First-principles data

SrPdAl3 (Pnma) by DFT-r2SCAN -> average atomic basin volume of strontium from Bader analysis 19.5 Å^3, average atomic basin volume of palladium from Bader analysis 33.4 Å^3, average atomic basin volume of aluminum from Bader analysis 16.5 Å^3
Sc2SiAs (Cmcm) by DFT-r2SCAN -> average atomic basin volume of scandium from Bader analysis 11.4 Å^3, average atomic basin volume of silicon from Bader analysis 25.0 Å^3, average atomic basin volume of arsenic from Bader analysis 29.9 Å^3